## rhombohedral chromium oxyhydroxide (CrO(OH)) (R3m)
r2SCAN+U+rVV10 and HSE06 results
highest polar longitudinal frequency: 2645 cm-1

## Zn4OS3 (P-43m)
r²SCAN results
highest polar longitudinal frequency: 437 cm-1

## orthorhombic Zn<sub>3</sub>Cs<sub>2</sub>S<sub>4</sub> (Ibam), p-type carriers
HSE06+SOC results
Seebeck coefficient at 600 K (doping 1e+18 per cm³): 722 μV/K
Seebeck coefficient at 600 K (doping 1e+19 per cm³): 524 μV/K
Seebeck coefficient at 600 K (doping 1e+20 per cm³): 330 μV/K
Seebeck coefficient at 600 K (doping 1e+21 per cm³): 156 μV/K

## tetragonal FeGeSbO<sub>6</sub> (P4<sub>2</sub>nm)
r2SCAN+U and HSE06 results
electronic permittivity: 4.40
ionic permittivity: 9.71
refractive index: 2.10
birefringence: 0.123
reflectance below the gap: 0.126
electronic polarisability: 11.9 Å³ per formula unit